First-principles data

[transition-state theory on HSE06-D3(BJ)//r²SCAN+rVV10 with a ωB97M-V cluster correction] dimerized silicon (100)-(2×1) whose dimers each carry one hydrogen atom and one OH group, the latter always on the same side of the row, reaction O-H* + InMe3 → O-InMe2* + CH4 (first ligand exchange), 1.18 nm² cell (remark: r2SCAN+rVV10 missed its lab check on barriers): log10 of the rate constant (s⁻¹) for reaction from the adsorbed state at 300 °C = 8.0, log10 of the rate constant (s⁻¹) for reaction from the adsorbed state at 400 °C = 8.9